Simulation summary

r²SCAN+rVV10 predicts that the reaction Zn-O + H2 → Zn-H + H-O of one molecule with one Zn-O bond in amorphous Zn2SiO4 (at one 3.4 Å bond picked for a low transition state, with the attacked Zn bonded to 3 O, and the leaving O to 1 Si and 1 Zn at angles of 107° and 120° to the bond) (remark: this method missed its lab check on reaction energies; a learned potential made the glass; other bonds change too; the search is unsure in glasses with a metal; reducing the cations instead may be far more favourable; the attacked bond doesn't fully break; counted from a lower form of the glass) has a reaction energy relative to the gas-phase molecule and the pristine glass (negative = exothermic) of -0.20 eV. HSE predicts that the Hf–Ti complex (Hf_Al–Ti_Al) in AlN (charge 0, spin 1, about C1 symmetry, nucleus: N with 3 Al at 1.88 to 1.90 Å and 1 Hf at 2.09 Å, 4.8 Å from the atom with the most spin) has a PAW-sphere p spin population of the atom of 0.013 electrons.